DFT results

half-Heusler TiPtGe [F-43m, #216] ((111) in-plane biaxial strain of -0.5%) was studied in PET-MAD-S 1.6 (machine-learned potential), where its lowest optical phonon at the zone centre (negative if imaginary) equals 207.1 cm⁻¹. Within PBE+D3(BJ), MgCdZn2O4 [R3m, #160] (remark: doubtful: it includes the strain energy of another functional's geometry) is found to have an energy of formation of -1.62 eV/atom.